Computed values

r2SCAN+rVV10 gives CuMnSeAt (P3m1) an enthalpy of formation of -0.44 eV atom⁻¹.
r2SCAN+rVV10 predicts that irarsite (IrAsS) (P213) has an enthalpy of formation of -0.71 eV atom⁻¹.
DFT-r2SCAN predicts that SnRbCl3 (P213) has an enthalpy of formation of -1.59 eV atom⁻¹.
DFT-HSE06 gives Ti2In2Ba4O11 (Amm2) an enthalpy of formation of -2.67 eV atom⁻¹.